DFT results

## SnGe9 (space group #160)
GFN1-xTB (tight binding) results
N(E) within ~0.4 eV of EF: 0.077 states/eV per atom

## fcc ruthenium, Ir_Ru, 1/27 substitution
PBEsol results
N(E) within ~0.4 eV of EF: 0.994 states/eV per atom

## GaTi (space group #166)
PBE results
N(E) within ~0.4 eV of EF: 1.182 states/eV per atom

## Sn3WO8 (space group Immm)
r2SCAN results
N(E) within ~0.4 eV of EF: 0.205 states/eV per atom
max. Γ phonon freq. (computed cell): 715.7 cm-1

## L12 MnNi3 (space group Pm-3m), Co substituting for Mn, 1 in 8
PBE results
remark: doubtful: the average over energy may be far from the value at the Fermi level itself, and can even change the other way
N(E) within ~0.4 eV of EF: 1.036 states/eV per atom
spin polarisation near the Fermi level: -19.72 %

## CuSb2AlTe5 (space group #156)
LDA results
remark: doubtful: the average over energy may be far from the value at the Fermi level itself, and can even change the other way
N(E) within ~0.4 eV of EF: 0.250 states/eV per atom

## TiMoAl4 (space group #38), Zn_Al (site 3 of 4), 1/24 substitution
r2SCAN results
N(E) within ~0.4 eV of EF: 0.548 states/eV per atom

## NbSnS2Se2 (space group P2/m)
PBE results
N(E) within ~0.4 eV of EF: 0.383 states/eV per atom

## nonacobalt octasulfide (space group #225)
r2SCAN results
N(E) within ~0.4 eV of EF: 0.410 states/eV per atom

## InGa2SbBi2 (space group #156), Ge_Ga (next to 4 Bi), 1/8 substitution
r2SCAN results
N(E) within ~0.4 eV of EF: 0.134 states/eV per atom

## GeSi2C2Sn (space group #156), Ga_Ge, 1/9 substitution
optB88-vdW results
N(E) within ~0.4 eV of EF: 0.116 states/eV per atom

## Mg7V (space group #225), Na_Mg (next to 12 Mg), dopant: Na, 3.57%
PBE results
remark: not the ground state
N(E) within ~0.4 eV of EF: 0.640 states/eV per atom
spin polarisation near the Fermi level: 4.54 %
cell spin magnetic moment: 11.03 μ_B
highest spin moment of any atom: 2.563 μ_B

## Ta5TiC6 (space group #65), Ge_C (site 1 of 4), dopant: Ge, 8.33%
PBEsol results
N(E) within ~0.4 eV of EF: 0.313 states/eV per atom

## AlBNSb (space group R3m)
WC results
N(E) within ~0.4 eV of EF: 0.141 states/eV per atom

## In2NAs (space group #156)
PBE results
N(E) within ~0.4 eV of EF: 0.189 states/eV per atom

## Hf2CSn MAX phase (space group #194), N_C, dopant: N, 25%
LDA results
N(E) within ~0.4 eV of EF: 0.372 states/eV per atom